First-principles data

With HSE03, we obtain for YbMg₂Sb₂(0001) (No. 164) (22.2 Å thick layer) (remark: 4f levels left out) an E_vac − E_VBM of 4.06 eV.